Calculated properties

At the r²SCAN level, the monoclinic La2WO10Te2 (100) surface in C2/c, no. 15 shows an adsorption energy of the undissociated H2 molecule with the r²SCAN meta-GGA of -0.10 eV. According to r²SCAN, the tetragonal Al4MnGd2Si2 (001) surface in I4/mmm, no. 139 has an adsorption energy of the undissociated H2 molecule with the r²SCAN meta-GGA of -0.09 eV.